DFT results

GeSi11C12 [P3m1]; HSE; calculated E_g^SOC 2.24 eV
Cl5Cu2Li2NaSi4Sr8 [R-3m]; HSE; calculated min. direct gap 0.34 eV
Al2HgS6Sn [P-4]; r²SCAN+rVV10; calculated band gap E_g 1.20 eV
GeNa2Pd3Pt3Si3 [Cm]; r²SCAN; mass density 9.09 g/cm^3; energy relative to competing phases 1 meV atom⁻¹; cohesive energy of the solid 4.76 eV/atom; density of states at the Fermi level 0.26 per eV per atom
ClCu7LiMo3O20 [P1]; HSE (remark: the magnetic order is undecided); highest magnetic moment on any atom 0.75 μB; saturation magnetization 0.03 T
(0001)-oriented N4SrTh3 surface [R-3m]; r²SCAN; electron work function 3.01 eV
(001)-oriented Ga3Li2NaTi2 surface [P4/nmm]; r²SCAN+rVV10; electron work function 2.49 eV
Ca2ZnGa [P21/m]; r²SCAN; mass density 3.45 g/cm^3; energy relative to competing phases 15 meV atom⁻¹; cohesive energy of the solid 2.51 eV/atom; density of states at the Fermi level 0.58 per eV per atom
CuMnPt2 [P4/mmm]; r²SCAN; shear elastic modulus 81 GPa; Young modulus 214 GPa
Gd3N11Si6 [P4bm]; HSE; calculated min. direct gap 4.14 eV
CuO4Tc [P21/c]; r²SCAN; average volume per atom 10.6 Å^3/atom
Sc2Si [I4/mcm]; r²SCAN; calculated band gap E_g 0.00 eV